First-principles data

crystal, symmetry, lab value, functional, calculated smallest direct gap [eV]
ScZnAlC2, No. 115, -, DFT-PBEsol, 0.522
cubic perovskite CsHgF3, No. 221, -, DFT-PBEsol, 2.588
cubic BaZrO3, -, "smallest direct gap = 5.3 eV (cubic perovskite, Gamma-Gamma)", DFT (LDA), 3.327
KYS2, No. 166, -, HSE06@PBE, 4.125